Calculated properties

compound  symmetry  case  theory  remark  result
Co3Al2Ge2  Immm  -  CHGNet 0.3.0 (machine-learned potential)  -  minimum optical phonon frequency ω_min at the Γ point (imaginary modes negative) 61.60 cm-1
MoSiGe  P3212  (0001) biaxial strain, ε = -0.75%  r2SCAN  -  minimum optical phonon frequency ω_min at the Γ point (imaginary modes negative) 156.0 cm-1
BaFeSO  P21/m  -  HSE06  -  computed band gap 2.8 eV
B2Al4P5As  P3m1  -  r2SCANh  -  computed band gap 1.4 eV
InB3SbAs3  Pm  -  HISS  doubtful  computed band gap 0.5 eV
Nb7Mo  I4/mmm  -  PET-MAD-S 1.6 (machine-learned potential)  -  polycrystalline shear modulus in the Voigt-Reuss-Hill approximation 20.15 GPa; Young's modulus E in the Hill approximation 57.10 GPa; C11 140.9 GPa; C12 113.5 GPa; C13 91.72 GPa; C33 158.9 GPa
half-Heusler ScRhTe  -  +2.25% biaxial (001) strain at constant perpendicular cell length  r2SCAN  -  computed band gap 0.5 eV
yttrium dialuminide  P6/mmm  -  HSE06  -  minimum optical phonon frequency ω_min at the Γ point (imaginary modes negative) 157.7 cm-1
CuGaC4P2N2  Cmm2  -  PBEsol  -  reciprocal of the direction-averaged inverse hole effective mass 1.833 mₑ; maximum phonon frequency at Γ (simulation cell) 2260 cm-1
Ba3LaO4  C2/m  (001) biaxial strain, ε = -3%  r2SCAN  -  minimum optical phonon frequency ω_min at the Γ point (imaginary modes negative) 80.70 cm-1
Pb2SnSTeSe  Imm2  -  HSE06  -  computed band gap 0.5 eV
VRh  Pm-3m  -  BLYP  -  magnetic moment 0.9 μB per atom
antiperovskite La3InO  -  +1.5% [110] uniaxial strain  SevenNet-l3i5 (machine-learned potential)  -  atomic volume 27 Å^3/atom
PdPbF6  R-3m  -  HSE06  -  computed direct band gap 3.784 eV
KGaSe2  C2/c  -  r2SCAN  -  static k value 8
HfMo3N4  I4/mmm  -  r2SCAN  -  atomic volume 10 Å^3/atom